Calculated properties

| Compound | Space group | Method | Result |
|---|---|---|---|
| KTaN2 | Pbca | r2SCAN meta-GGA | atomic volume 18.1 A^3/atom |
| Ag3NbSe4 (silver niobium selenide) | P-43m | r2SCAN meta-GGA | formation energy per atom -0.50 eV/atom |